{"formula": "KLiCuF6", "sg": "C2/m", "xc": "r²SCAN", "splitting between the top valence band and the next same-spin band [eV]": 0.00}
{"formula": "MnGeO3", "sg": "Pmma", "xc": "r2SCAN+U", "splitting between the top valence band and the next same-spin band [eV]": 0.00}
{"formula": "Sc₂RhPuO₈", "sg": "Cmmm, #65", "xc": "r²SCAN", "splitting between the top valence band and the next same-spin band [eV]": 0.17}
{"formula": "Rb₂CaPd₃F₁₂", "sg": "P1̄, #2", "xc": "r²SCAN", "splitting between the top valence band and the next same-spin band [eV]": 0.02}